Calculated properties

crystal; case; functional; remark; result
MoO2Cl2(thf) → MoO2Cl2 + thf in the gas phase; thf: tetrahydrofuran; PBE0-D3(BJ)//ωB97X-D3(BJ); not checked against measurements; dissociation energy at 0 K 0.52 eV
one Sc atom on free-standing monolayer InSe with one Se vacancy in the upper face; -; r2SCAN+rVV10; this method missed its lab check; "relative energy of the permeation transition state (reference: isolated atom) -2.91 eV; transition-state energy for passing through the sheet, relative to bulk Sc 1.29 eV; energy relative to an adatom on the pristine sheet at the transition state for passing through 0.27 eV"